Computed values

compound	case	functional	remark	¹¹⁵In C_Q [MHz]
melt-quenched amorphous InGaZnO4 (quench rate 270 K/ps)	In atom (bonded to 6 O; 3.55 Å from the defect) at an O vacancy holding one H (charge -1; as H on metal; the missing O was bonded to 2 In, 1 Ga and 1 Zn; nearest metals Ga at 1.8 Å, Zn at 1.9 Å, In at 2.3 Å, In at 3.5 Å and In at 3.6 Å)	HSE06 on r2SCAN geometries	such values missed their lab check, which had only other elements; a learned potential made the glass; metals trap two of the electrons, and in HSE06 such forms are almost never as stable as charge +1; includes a lasting rearrangement of the glass	119